Computed values

compound	system	method	remark	result
CHCCHO(a) → CHCCH(a) + O(a) on the Cu(111) facet	-	harmonic transition-state theory on RPBE//rev-vdW-DF2	-	log10 of the forward rate constant in s⁻¹ (200 °C) -6.9; log10 of the forward rate constant in s⁻¹ (300 °C) -3.4; log10 of the forward rate constant in s⁻¹ (400 °C) -0.9; log10 of the backward rate constant in s⁻¹ (300 °C, per site at unit coverages) 5.0; log10 of the reaction probability per collision from the gas (300 °C) -15.9
the reaction CH2CCHCCH* → CH2CCHCC* + H* on Al/Ni-terminated NiAl(110)	-	harmonic transition-state theory on r2SCAN+rVV10//rev-vdW-DF2	the same calculation in rev-vdW-DF2 missed its lab check on barriers	log10 of the forward rate constant in s⁻¹ (200 °C) 4.1; log10 of the forward rate constant in s⁻¹ (300 °C) 5.7; log10 of the forward rate constant in s⁻¹ (400 °C) 6.9; log10 of the backward rate constant in s⁻¹ (300 °C, per site at unit coverages) 5.8; log10 of the reaction probability per collision from the gas (300 °C) 0.0
elementary step AlH(CH3)2I* + * → AlH(CH3)2* + I* on θ-CuAl2(001) with Al termination	-	harmonic transition-state theory on r2SCAN+rVV10//rev-vdW-DF2	the same calculation in rev-vdW-DF2 missed its lab check on barriers	log10 of the forward rate constant in s⁻¹ (200 °C) 13.0; log10 of the forward rate constant in s⁻¹ (300 °C) 13.1; log10 of the forward rate constant in s⁻¹ (400 °C) 13.0; log10 of the backward rate constant in s⁻¹ (300 °C, per site at unit coverages) 10.9
the reaction CCHCH(O)CH2CC* → CCCH2CH(O)CC* + H* on W(110)	-	harmonic transition-state theory on optB88-vdW//rev-vdW-DF2	the same calculation in rev-vdW-DF2 missed its lab check on barriers	log10 of the forward rate constant in s⁻¹ (200 °C) 4.9; log10 of the forward rate constant in s⁻¹ (300 °C) 6.4; log10 of the forward rate constant in s⁻¹ (400 °C) 7.5; log10 of the backward rate constant in s⁻¹ (300 °C, per site at unit coverages) 4.5
CH3CH(a) → CH2CH(a) + H(a) on the Mo(110) facet	-	harmonic transition-state theory on r2SCAN+rVV10//rev-vdW-DF2	the same calculation in rev-vdW-DF2 missed its lab check on barriers	log10 of the forward rate constant in s⁻¹ (200 °C) 11.7; log10 of the forward rate constant in s⁻¹ (300 °C) 11.9; log10 of the forward rate constant in s⁻¹ (400 °C) 12.1; log10 of the backward rate constant in s⁻¹ (300 °C, per site at unit coverages) 4.4
CH3CH(CH3)CH3* → CH3C(CH3)CH3* + H* on Hf/N-terminated HfN(100)	-	harmonic transition-state theory on optB88-vdW//rev-vdW-DF2	the same calculation in rev-vdW-DF2 missed its lab check on barriers; the program warned about an electronic state	log10 of the forward rate constant in s⁻¹ (200 °C) -1.6; log10 of the forward rate constant in s⁻¹ (300 °C) 0.8; log10 of the forward rate constant in s⁻¹ (400 °C) 2.5; log10 of the backward rate constant in s⁻¹ (300 °C, per site at unit coverages) -2.6; log10 of the reaction probability per collision from the gas (300 °C) -10.5
reaction acac* → CH3C(CH)O* + CH3CO* on Ru(10-15)	acac: acetylacetonate	harmonic transition-state theory on optB88-vdW//rev-vdW-DF2	the same calculation in rev-vdW-DF2 missed its lab check on barriers	log10 of the forward rate constant in s⁻¹ (200 °C) 6.2; log10 of the forward rate constant in s⁻¹ (300 °C) 7.4; log10 of the forward rate constant in s⁻¹ (400 °C) 8.3; log10 of the backward rate constant in s⁻¹ (300 °C, per site at unit coverages) 8.0
reaction Ti(N(CH3)2)4* → Ti(CH3NCH2)(N(CH3)2)3* + H* on Si-terminated C54-TiSi2(111)	-	harmonic transition-state theory on rev-vdW-DF2	this method missed its lab check on barriers; the barrier may be too low, as DFT didn't follow the whole path	log10 of the forward rate constant in s⁻¹ (200 °C) 0.5; log10 of the forward rate constant in s⁻¹ (300 °C) 2.5; log10 of the forward rate constant in s⁻¹ (400 °C) 4.0; log10 of the backward rate constant in s⁻¹ (300 °C, per site at unit coverages) 4.4; log10 of the reaction probability per collision from the gas (300 °C) -4.8
CH2CC(O)CCHCHC(a) → CHCC(O)CCHCHC(a) + H(a) on the Ir(111) facet	-	harmonic transition-state theory on optB88-vdW//rev-vdW-DF2	the same calculation in rev-vdW-DF2 missed its lab check on barriers	log10 of the forward rate constant in s⁻¹ (200 °C) 8.1; log10 of the forward rate constant in s⁻¹ (300 °C) 8.9; log10 of the forward rate constant in s⁻¹ (400 °C) 9.5; log10 of the backward rate constant in s⁻¹ (300 °C, per site at unit coverages) 6.9
MoSi2(110) surface step SiClI2(a) → SiClI(a) + I(a) (tetragonal phase, Mo/Si-terminated)	-	harmonic transition-state theory on r2SCAN+rVV10//rev-vdW-DF2	the same calculation in rev-vdW-DF2 missed its lab check on barriers; further bonds break past the saddle	log10 of the forward rate constant in s⁻¹ (200 °C) 10.8; log10 of the forward rate constant in s⁻¹ (300 °C) 11.1; log10 of the forward rate constant in s⁻¹ (400 °C) 11.3; log10 of the backward rate constant in s⁻¹ (300 °C, per site at unit coverages) 12.4
reaction Ti(N(CH3)2)3(NH3)(Cp)* → Ti(N(CH3)2)3(Cp)* + NH3* on N/Ti-terminated TiN(100)	-	harmonic transition-state theory on r2SCAN+rVV10//rev-vdW-DF2	the same calculation in rev-vdW-DF2 missed its lab check on barriers; only an estimate, as no saddle converged	log10 of the forward rate constant in s⁻¹ (200 °C) 10.1; log10 of the forward rate constant in s⁻¹ (300 °C) 10.6; log10 of the forward rate constant in s⁻¹ (400 °C) 10.9; log10 of the backward rate constant in s⁻¹ (300 °C, per site at unit coverages) 9.4
the reaction Ru(CO)5* → Ru(CO)4* + CO* on Al-terminated RuAl(100)	-	harmonic transition-state theory on RPBE//rev-vdW-DF2	-	log10 of the forward rate constant in s⁻¹ (200 °C) 13.0; log10 of the forward rate constant in s⁻¹ (300 °C) 13.1; log10 of the forward rate constant in s⁻¹ (400 °C) 13.1; log10 of the backward rate constant in s⁻¹ (300 °C, per site at unit coverages) 1.5; log10 of the reaction probability per collision from the gas (300 °C) -3.2
SiCl3OC(CH3)(CHC(CH3)(O))_ad → SiCl2OC(CH3)(CHC(CH3)(O))_ad + Cl_ad on RuSi(110) (CsCl prototype, Ru/Si termination)	-	harmonic transition-state theory on r2SCAN+rVV10//rev-vdW-DF2	the same calculation in rev-vdW-DF2 missed its lab check on barriers; a lower, chelated state may have been missed	log10 of the forward rate constant in s⁻¹ (200 °C) 4.6; log10 of the forward rate constant in s⁻¹ (300 °C) 6.0; log10 of the forward rate constant in s⁻¹ (400 °C) 6.9
Al(C2H5)I2(ads) → AlI2(ads) + C2H5(ads) on mixed-terminated (Al/Sc) Al3Sc(111)	-	harmonic transition-state theory on r2SCAN+rVV10//rev-vdW-DF2	the same calculation in rev-vdW-DF2 missed its lab check on barriers	log10 of the forward rate constant in s⁻¹ (200 °C) 0.8; log10 of the forward rate constant in s⁻¹ (300 °C) 2.8; log10 of the forward rate constant in s⁻¹ (400 °C) 4.2; log10 of the backward rate constant in s⁻¹ (300 °C, per site at unit coverages) 6.9; log10 of the reaction probability per collision from the gas (300 °C) 0.0
the reaction CHCHCHCHCH* → CHCHCH* + C2H2* on Al/Rh-terminated RhAl(110)	-	harmonic transition-state theory on r2SCAN+rVV10//rev-vdW-DF2	the same calculation in rev-vdW-DF2 missed its lab check on barriers	log10 of the forward rate constant in s⁻¹ (200 °C) 3.8; log10 of the forward rate constant in s⁻¹ (300 °C) 5.5; log10 of the forward rate constant in s⁻¹ (400 °C) 6.7; log10 of the backward rate constant in s⁻¹ (300 °C, per site at unit coverages) 3.8
formation of SiH2* and dmap* from SiH2OCH(CH2N(CH3)2)(CH3)* on the Ni-terminated (100) facet of δ-Ni2Si (indexed with b < a < c)	dmap: 1-dimethylamino-2-propoxide	harmonic transition-state theory on RPBE//rev-vdW-DF2	a much lower path may exist	log10 of the forward rate constant in s⁻¹ (200 °C) -0.4; log10 of the forward rate constant in s⁻¹ (300 °C) 1.9; log10 of the forward rate constant in s⁻¹ (400 °C) 3.5; log10 of the backward rate constant in s⁻¹ (300 °C, per site at unit coverages) 6.3
Ta(NH3)Cl3* → Ta(HCl)(NH2)Cl2* on the N-terminated ε-TaN(10-11) surface	-	harmonic transition-state theory on rev-vdW-DF2	this method missed its lab check on barriers	log10 of the forward rate constant in s⁻¹ (200 °C) -8.7; log10 of the forward rate constant in s⁻¹ (300 °C) -5.1; log10 of the forward rate constant in s⁻¹ (400 °C) -2.5; log10 of the backward rate constant in s⁻¹ (300 °C) 6.3
reaction C6H6* → CHCHCHCHCHCH* on Co(0001)	-	harmonic transition-state theory on optB88-vdW//rev-vdW-DF2	the same calculation in rev-vdW-DF2 missed its lab check on barriers	log10 of the forward rate constant in s⁻¹ (200 °C) 2.4; log10 of the forward rate constant in s⁻¹ (300 °C) 4.1; log10 of the forward rate constant in s⁻¹ (400 °C) 5.3; log10 of the backward rate constant in s⁻¹ (300 °C) 9.8; log10 of the reaction probability per collision from the gas (300 °C) -0.1
the reaction SiFI* → SiI* + F* on Si-terminated ZrSi2(021) (axes c < a < b)	-	harmonic transition-state theory on rev-vdW-DF2	this method missed its lab check on barriers	log10 of the forward rate constant in s⁻¹ (200 °C) 6.8; log10 of the forward rate constant in s⁻¹ (300 °C) 7.9; log10 of the forward rate constant in s⁻¹ (400 °C) 8.6; log10 of the backward rate constant in s⁻¹ (300 °C, per site at unit coverages) 4.6
the reaction AlH3Br* + TiBr3* → TiHBr3* + AlH2Br* on Al-terminated γ-TiAl(110)	-	harmonic transition-state theory on rev-vdW-DF2	this method missed its lab check on barriers; a bond is so stretched that an adsorbate may be little more than its pieces; further bonds break past the saddle	log10 of the forward rate constant in s⁻¹ (200 °C, per site at unit coverages) 11.7; log10 of the forward rate constant in s⁻¹ (300 °C, per site at unit coverages) 11.9; log10 of the forward rate constant in s⁻¹ (400 °C, per site at unit coverages) 12.1; log10 of the backward rate constant in s⁻¹ (300 °C, per site at unit coverages) 10.4
reaction SiCl3F(a) → SiCl2F(a) + Cl(a) on RhSi(011) in the MnP structure with Si termination (axes b < a < c)	-	harmonic transition-state theory on optB88-vdW//rev-vdW-DF2	the same calculation in rev-vdW-DF2 missed its lab check on barriers; further bonds break past the saddle	log10 of the forward rate constant in s⁻¹ (200 °C) 3.2; log10 of the forward rate constant in s⁻¹ (300 °C) 4.8; log10 of the forward rate constant in s⁻¹ (400 °C) 5.9; log10 of the backward rate constant in s⁻¹ (300 °C, per site at unit coverages) -6.2; log10 of the reaction probability per collision from the gas (300 °C) -7.0
SiH3CH3* → SiH2CH3* + H* on the Si-terminated tetragonal WSi2(112) surface	-	harmonic transition-state theory on r2SCAN+rVV10//rev-vdW-DF2	the same calculation in rev-vdW-DF2 missed its lab check on barriers	log10 of the forward rate constant in s⁻¹ (200 °C) 8.7; log10 of the forward rate constant in s⁻¹ (300 °C) 9.2; log10 of the forward rate constant in s⁻¹ (400 °C) 9.5; log10 of the backward rate constant in s⁻¹ (300 °C, per site at unit coverages) -1.6; log10 of the reaction probability per collision from the gas (300 °C) -2.9
the reaction Rh(CH2CHCHCH2)(Cp)* → Rh(Cp)* + CH2CHCHCH2* on Rh(211)	-	harmonic transition-state theory on rev-vdW-DF2	this method missed its lab check on barriers; DFT didn't follow the whole path	log10 of the forward rate constant in s⁻¹ (200 °C) 12.5; log10 of the forward rate constant in s⁻¹ (300 °C) 12.6; log10 of the forward rate constant in s⁻¹ (400 °C) 12.7; log10 of the backward rate constant in s⁻¹ (300 °C, per site at unit coverages) 0.8; log10 of the reaction probability per collision from the gas (300 °C) 0.0
I transfer from adsorbed cyclo[C(CH3)(SiI3)CHCHCHCH] to the Si-terminated PtSi(011) surface (indexed with b < a < c) to form adsorbed cyclo[C(CH3)(SiI2)CHCHCHCH]	-	harmonic transition-state theory on optB88-vdW//rev-vdW-DF2	the same calculation in rev-vdW-DF2 missed its lab check on barriers	log10 of the forward rate constant in s⁻¹ (200 °C) 8.1; log10 of the forward rate constant in s⁻¹ (300 °C) 9.0; log10 of the forward rate constant in s⁻¹ (400 °C) 9.7; log10 of the backward rate constant in s⁻¹ (300 °C, per site at unit coverages) -6.0; log10 of the reaction probability per collision from the gas (300 °C) 0.0
dissociation of adsorbed CH2CCHCCH into adsorbed CH2CCHC and CH on Ni/Si-terminated NiSi(010) (lattice parameters b < a < c)	-	harmonic transition-state theory on RPBE//rev-vdW-DF2	-	log10 of the forward rate constant in s⁻¹ (200 °C) -3.3; log10 of the forward rate constant in s⁻¹ (300 °C) -0.3; log10 of the forward rate constant in s⁻¹ (400 °C) 1.8; log10 of the backward rate constant in s⁻¹ (300 °C, per site at unit coverages) 0.5; log10 of the reaction probability per collision from the gas (300 °C) 0.0
the reaction Co(iPr-amd)* → Co(CH3CH(CH2)NC(CH3)NCH(CH3)CH3)* + H* on Al/Co-terminated CoAl(110)	iPr-amd: N,N'-diisopropylacetamidinate	harmonic transition-state theory on r2SCAN+rVV10//rev-vdW-DF2	the same calculation in rev-vdW-DF2 missed its lab check on barriers; the energy of spin polarization is rev-vdW-DF2's; the program warned about an electronic state; the slab's lower magnetic state isn't used	log10 of the forward rate constant in s⁻¹ (200 °C) 7.6; log10 of the forward rate constant in s⁻¹ (300 °C) 8.8; log10 of the forward rate constant in s⁻¹ (400 °C) 9.7; log10 of the backward rate constant in s⁻¹ (300 °C, per site at unit coverages) 5.3
the reaction Al(EtCp)Cl* → Al(EtCp)* + Cl* on Al/Ir-terminated IrAl(110)	-	harmonic transition-state theory on rev-vdW-DF2	this method missed its lab check on barriers	log10 of the forward rate constant in s⁻¹ (200 °C) -0.6; log10 of the forward rate constant in s⁻¹ (300 °C) 1.5; log10 of the forward rate constant in s⁻¹ (400 °C) 3.1; log10 of the backward rate constant in s⁻¹ (300 °C, per site at unit coverages) 6.1
MoO(OH)Cl2* → Mo(OH)Cl2* + O* on the Mo/N-terminated β-Mo2N(001) surface	-	harmonic transition-state theory on rev-vdW-DF2	this method missed its lab check on barriers; the program warned about an electronic state	log10 of the forward rate constant in s⁻¹ (200 °C) -4.0; log10 of the forward rate constant in s⁻¹ (300 °C) -0.9; log10 of the forward rate constant in s⁻¹ (400 °C) 1.3; log10 of the backward rate constant in s⁻¹ (300 °C, per site at unit coverages) 7.5
SiCl2I2* ⟶ SiClI2* + Cl* at the Si-terminated (011) facet of IrSi (lattice constants b < a < c)	-	harmonic transition-state theory on optB88-vdW//rev-vdW-DF2	the same calculation in rev-vdW-DF2 missed its lab check on barriers; only an estimate, as no saddle converged	log10 of the forward rate constant in s⁻¹ (200 °C) 7.8; log10 of the forward rate constant in s⁻¹ (300 °C) 8.8; log10 of the forward rate constant in s⁻¹ (400 °C) 9.5; log10 of the backward rate constant in s⁻¹ (300 °C, per site at unit coverages) -6.1; log10 of the reaction probability per collision from the gas (300 °C) -1.0
splitting of chemisorbed N(CH3)3 into adsorbed CH3N(CH2)CH3 and a hydrogen adatom on Al-terminated Al3Ta(110)	-	harmonic transition-state theory on optB88-vdW//rev-vdW-DF2	the same calculation in rev-vdW-DF2 missed its lab check on barriers	log10 of the forward rate constant in s⁻¹ (200 °C) -2.4; log10 of the forward rate constant in s⁻¹ (300 °C) 0.2; log10 of the forward rate constant in s⁻¹ (400 °C) 2.1; log10 of the reaction probability per collision from the gas (300 °C) -7.2